Simulation summary

At the DFT-PBEsol level, LaBiO2Br2 in P4mm shows a hole mass (harmonic mean over directions) of 1.485 m_e, a shear modulus (Hill average) of 26.47 GPa, a Young's modulus (Hill average) of 66.55 GPa, an elastic constant C11 of 126.0 GPa and an elastic constant C12 of 54.20 GPa.
At the DFT-PBEsol level, Hf2N2Se in P63/mmc shows a formation energy of -1.74 eV per atom.
At the optB88-vdW level, Au2Ni4In2BC in I4/mmm shows a density of states within about 0.2 eV of the Fermi level of 0.421 states/eV per atom.
At the DFT-r2SCAN level, Y4GeO8 in C2/m shows an electron effective mass of 0.60 electron masses.
According to DFT-PBEsol, Al3P2As in P3m1 (+1.5% uniaxial strain along [1-100]) has a volume of 21.4 Å³ per atom.
According to PET-OMAD-S (machine-learned potential), W2Mo4RuRh in Pmmm has a lowest optical phonon at the zone centre (negative if imaginary) of 85.72 cm⁻¹.
According to r2SCAN+D3(BJ), orthorhombic Bi2S3 (+0.75% biaxial strain in the (100) plane) has a lowest optical phonon at the zone centre (negative if imaginary) of 17.74 cm⁻¹.
At the AM05 level, Pb5S2Se2Te in R3m (-1% uniaxial strain along [0001]) shows an energy relative to the unstrained cell of 0.426 meV/atom and a uniaxial stress, positive in tension of -0.470 GPa.
According to AM05, V5Mo2 in I4/mmm (at 10 GPa) has a density of states within about 0.2 eV of the Fermi level of 1.138 states/eV per atom.
According to DFT-PBEsol, Ba2AuO2Cl in R-3m (remark: doubtful) has a hole mass (harmonic mean over directions) of 3.913 m_e.
According to SevenNet-l3i5 (machine-learned potential), WMoIrNi in Pmmm has a volume of 14.3 Å³ per atom.
According to CHGNet 0.3.0+D3(BJ) (machine-learned potential), KCe2FeO6 in R-3 (remark: without LO-TO splitting) has a highest zone-center phonon of 654 cm⁻¹.
At the mBEEF level, Ba2CdO3 in P-3m1 shows a hole mass (harmonic mean over directions) of 1.029 m_e.
At the MACE-MPA-0 (machine-learned potential) level, Cu2PdZn3 in P4/mmm (remark: doubtful: the cell is unstable against strain in DFT) shows a bulk modulus of 116 GPa.
At the mBJ level, AgTlGeF6 in P312 shows an electron effective mass of 0.75 electron masses.
At the DFT-PBEsol level, Ga5NAs4 in R3m shows a density of states within about 0.2 eV of the Fermi level of 0.073 states/eV per atom.